{"formula": "monoclinic Ga2O3", "case": "S_O–Li_Ga, charge -1, spin 1/2, on the Ga site with 4 O at a mean 1.84 Å and the O site with 3 Ga at a mean 1.91 Å, about Cs symmetry, nucleus: Li with 3 O at 1.82 to 1.83 Å and 1 S at 2.37 Å, part of the defect, 2.37 Å from the atom with the most spin", "xc": "HSE06", "remark": "this charge is never the stable one", "⁷Li principal hyperfine coupling constant of smallest magnitude [MHz]": 1.26, "intermediate-magnitude principal component of the ⁷Li HFC tensor [MHz]": -3.54, "⁷Li A-tensor eigenvalue with the largest absolute value [MHz]": -4.06}